Within HSE06 hybrid DFT, scheelite-type BaWO4 (uniaxial [001] strain of -3.6%, laterally clamped) is found to have a calculated band gap of 6.32 eV.

Within DFT (PBEsol), Ru4Fe2NiAl7 in C2/m, No. 12 is found to have a density of 7.188 g/cm³, a mean distance to the nearest neighbour of 2.504 Å, a lattice constant a of 12.34 Å, a lattice constant b of 4.163 Å, a lattice constant c of 8.810 Å and a β of the conventional cell of 128.8 °.

C20H14F4O4 in P-1 (at 0.5 GPa) was studied in rVV10, where its calculated smallest direct gap equals 2.335 eV.

ordered In0.5Al0.5Sb0.25As0.75 in P3m1, No. 156 was studied in GAM, where its volume equals 29.1 Å³ per atom.

Within HSE06 hybrid DFT, Ba2CrNbO6 in Fm-3m, No. 225 ([111] axis strained uniaxially by +1.6%) (remark: not the ground state) is found to have a largest spin moment on one atom of 2.808 μB.

LuScCu2O2Se2 in P4mm, No. 99 was studied in HSE06 hybrid DFT, where its lattice constant a equals 3.761 Å, its lattice constant c equals 8.760 Å, its density equals 7.196 g/cm³, its mean distance to the nearest neighbour equals 2.314 Å, its shortest distance from Lu to its first shell of neighbours equals 2.203 Å and its longest distance from Lu to its first shell of neighbours equals 2.203 Å.

Within PET-OMAD-S (machine-learned potential), Ta3Zr2Fe2 in C2/m, No. 12 (-1.2% (001) biaxial strain) is found to have a volume of 16.8 Å³ per atom.

Fe10CoPd in C2/m, No. 12 ([010] axis strained uniaxially by -2%) was studied in r2SCAN+rVV10, where its density of states within about 0.4 eV of the Fermi level equals 0.531 states/eV per atom, its spin polarisation near the Fermi level equals -51.39 % and its largest spin moment on one atom equals 3.015 μB.

Within DFT (PBEsol), Mg2NbN3 in C2/c, No. 15 is found to have a volume of 12.2 Å³ per atom.

Within DFT (PBEsol), Ti2PdNiSi4 in Pm (-1.2% uniaxial strain along [010]) is found to have a volume of 13.4 Å³ per atom.

TaMoCo4Al2 in P4/mmm, No. 123 (+0.75% (001) biaxial strain) was studied in r2SCAN meta-GGA, where its calculated band gap equals 0.00 eV.

CsIrS2 in P63/mmc, No. 194 was studied in HISS, where its elastic constant C13 equals 42.17 GPa, its elastic constant C33 equals 109.0 GPa, its elastic constant C44 equals 36.95 GPa, its Poisson's ratio (Hill average) equals 0.256, its longitudinal speed of sound in a polycrystal equals 4.439 km/s and its transverse speed of sound in a polycrystal equals 2.541 km/s.